We ran r2SCAN+rVV10 with HSE06 band edges on a PtTe₂/MgAl₂S₄ heterobilayer (remark: this method failed a lab check: barrier for holes) and found that its hole barrier from the lower sheet into the upper is -1.48 eV.
We ran r2SCAN+rVV10 on Cu₃NbS₄ (110) covered by Cu₂O (110) and found that its shortest distance across is 1.88 Å.
When Pm-3m SrTiO3(100) on P42/nmc ZrO2(001) is calculated with r2SCAN+rVV10, the work of separation is 1.68 J/m², the shortest distance across is 1.92 Å and the interface dipole is -0.746 eV.
When MgSe₂ (110) on cubic ZnS (110) is calculated with r2SCAN+rVV10 with HSE06 band edges, the valence offset (film less substrate) is 0.566 eV and the conduction offset (film less substrate) is -0.172 eV.
We ran r2SCAN+rVV10 on Si (110) covered by La₄O₄Se₃ (110) and found that its work of separation is 1.80 J/m², its shortest distance across is 1.62 Å and its interface dipole is -1.15 eV.
We ran r2SCAN+rVV10 with HSE06 band edges on Bi₄Ge₃O₁₂ (100) on NiSi₃P₄ (100) and found that its valence offset (film less substrate) is -1.58 eV and its conduction offset (film less substrate) is 2.09 eV.
We ran PBEsol on a (10-11)-oriented surface of ZnHf₂N (space group P6₃/mmc) and found that its work function is 3.8 eV.
We ran r2SCAN+rVV10 on Mg (0001) covered by SrGa₄ (101) and found that its work of separation is 1.37 J/m², its shortest distance across is 2.64 Å and its contact potential is 0.695 eV.
We ran r2SCAN+rVV10 on WSe₂ (0001) covered by KrF₂ (112) and found that its work of separation is 0.187 J/m², its shortest distance across is 2.88 Å and its interface dipole is 1.00 eV.
We ran r2SCAN+rVV10 with HSE06 band edges on Fd-3m Lu2Ti2O7(110) on P4mm BaTiO3(110) and found that its valence offset (film less substrate) is -0.508 eV and its conduction offset (film less substrate) is 0.479 eV.
We ran r2SCAN+rVV10 with HSE06 band edges on the TiN (100)/1L-GeSe junction (remark: this method failed a lab check: a barrier's change between two contacts, against spectra) and found that its electron barrier is 0.190 eV and its hole barrier is 1.68 eV.
When the GaSb/Cd₀.₇₅Hg₀.₂₅Se interface, strained to GaSb (110) is calculated with HSE06 + SOC, the hole barrier from the first layer into the second is 1.26 eV, the theoretical first layer's gap is 0.593 eV and the theoretical second layer's gap is 0.922 eV.
When ZnF₂ (100) covered by ThNiSn (110) is calculated with r2SCAN+rVV10, the work of separation is 1.74 J/m², the shortest distance across is 2.20 Å and the interface dipole is -1.85 eV.
We ran r2SCAN+rVV10 with HSE06 band edges on TlBiTe₂ (0001) on InSe (0001) (P-6m2) and found that its valence offset (film less substrate) is 1.27 eV and its conduction offset (film less substrate) is 0.364 eV.
We ran r2SCAN+rVV10 with HSE06 band edges on Fd-3m Si(111) on Fm-3m BaF2(111) and found that its valence offset (film less substrate) is 6.31 eV and its conduction offset (film less substrate) is -1.41 eV.
When LaFeO₃ (110) covered by ZrTe₂ (0001) is calculated with r2SCAN+rVV10, the shortest distance across is 3.28 Å and the interface dipole is 0.845 eV.
We ran r2SCAN+rVV10 with HSE06 band edges on R-3m BaTiF6(10-10) on R-3c Ga2O3(01-12), fit 2 and found that its valence offset (film less substrate) is -2.50 eV and its conduction offset (film less substrate) is -0.500 eV.
We ran r2SCAN+rVV10 on SnS₂ (0001) covered by NaRhO₂ (0001) and found that its work of separation is 0.856 J/m², its shortest distance across is 2.85 Å and its interface dipole is -3.59 eV.
We ran r2SCAN+rVV10 on KH (100) covered by Al (100) and found that its shortest distance across is 2.85 Å and its interface dipole is 2.12 eV.
We ran r2SCAN+rVV10 on CaHCl (001) covered by rhombohedral MoS₂ (0001) and found that its work of separation is 0.237 J/m², its shortest distance across is 3.43 Å and its interface dipole is 0.0504 eV.
When Pd (111) covered by PrPt₂ (111) is calculated with r2SCAN+rVV10, the work of separation is 3.84 J/m², the shortest distance across is 2.52 Å and the contact potential is -1.73 eV.
We ran HSE06 with r2SCAN's spin-orbit shift on a MgI₂/SnSe heterobilayer and found that its theoretical lower sheet's gap is 1.51 eV and its theoretical upper sheet's gap is 4.25 eV.
When KMnF₃ (100) on GaSb (100) is calculated with r2SCAN+rVV10 with HSE06 band edges, the valence offset (film less substrate) is -2.69 eV and the conduction offset (film less substrate) is 1.77 eV.
When In₄Sn₃O₁₂ (100) covered by CuGaS₂ (110), coincidence cell 2 is calculated with r2SCAN+rVV10, the work of separation is 0.940 J/m², the shortest distance across is 1.87 Å and the interface dipole is 0.459 eV.